First-principles data

compound; system; theory; remark; total energy relative to the ferroelectric orthorhombic phase (Pca21) [meV per formula unit]
non-polar orthorhombic (Pbcn) HfO2 with Al on 6.25% of the cation sites and F on 3.12% of the anion sites; stress-free, one quasi-random Hf30Al2O62F2 cell; GGA-PBEsol; not checked against measurements; 36.1